1. TlCd(NO2)3 (space group R3): r2SCAN shifted to the HSE06 gap direct absorption onset at α = 1 μm⁻¹ 3.93 eV, computed absorption edge offset above E_g 0.07 eV, direct absorption onset at α = 10 μm⁻¹ 4.87 eV, linear absorption coefficient (direct transitions, 589 nm) 0.00 per μm, limiting efficiency of a 0.5-micrometre-thick solar cell based on the direct absorption spectrum 0.1 %
2. KNa2CuF6 (space group P2_1/c): r2SCAN shifted to the HSE06 gap direct absorption onset at α = 1 μm⁻¹ 4.41 eV, computed absorption edge offset above E_g 0.23 eV, direct absorption onset at α = 10 μm⁻¹ 4.48 eV, linear absorption coefficient (direct transitions, 589 nm) 0.00 per μm, limiting efficiency of a 0.5-micrometre-thick solar cell based on the direct absorption spectrum 0.0 %
3. α-NH4B5O6(OH)4·2H2O: r2SCAN+rVV10 shifted to the HSE06 gap direct absorption onset at α = 1 μm⁻¹ 8.23 eV, computed absorption edge offset above E_g 0.69 eV, direct absorption onset at α = 10 μm⁻¹ 9.50 eV, linear absorption coefficient (direct transitions, 589 nm) 0.00 per μm, limiting efficiency of a 0.5-micrometre-thick solar cell based on the direct absorption spectrum 0.0 %
4. Cs3Zn2PaO6 (space group P-3m1): r2SCAN shifted to the HSE06 gap direct absorption onset at α = 1 μm⁻¹ 4.34 eV, computed absorption edge offset above E_g 0.73 eV, direct absorption onset at α = 10 μm⁻¹ 5.09 eV, linear absorption coefficient (direct transitions, 589 nm) 0.00 per μm, limiting efficiency of a 0.5-micrometre-thick solar cell based on the direct absorption spectrum 0.0 %